When trigonal NaAl(CO₃)₂ (P3̄1c) is calculated with r²SCAN, the calculated direct gap Eg^dir is 5.98 eV.
We ran r2SCAN+rVV10 on Li2CuTaSe4 (Pma2) and found that its net magnetization is 0.0 Bohr magnetons per atom.
When NaV2H6 (P4/mmm) is calculated with r²SCAN, the maximum atomic magnetic moment μ_max is 1.59 μ_B, the μ_0M_s is 0.00 T, the Fermi-level spin polarization magnitude is 0.0 % and the energetic preference for ferromagnetism over the lowest-lying alternative ordering is -91 meV per magnetic atom.
When rhombohedral chromium(III) chloride (CrCl₃) (R3̄c) is calculated with r2SCAN+rVV10, the formation energy per atom is -1.5 eV atom⁻¹. Experiment gives CrCl3 (hexagonal) a formation enthalpy of -563.2 kJ/mol (298 K).
When Cs2BaSnTe4 (I-42m) is calculated with r2SCAN+rVV10, the mass density is 5.04 g cm⁻³, the formation energy with respect to competing phases is 29 meV per atom and the cohesive energy of the solid is 3.32 eV atom⁻¹.
When RbAu2NbTe4 (P2) is calculated with HSE06, the calculated direct gap Eg^dir is 1.67 eV, the mass density is 5.98 g cm⁻³ and the formation energy with respect to competing phases is 1 meV per atom.
When orthorhombic Ba₃BiAs (Pnma) is calculated with HSE06, the calculated direct gap Eg^dir is 1.15 eV.
When orthorhombic ZnFeOCl₃ (Pmm2) (transition: Néel) is calculated with r2SCAN+U+rVV10 fit to orders, mean field, the mean-field T_N from exchange constants fitted to magnetic orderings is 446 K.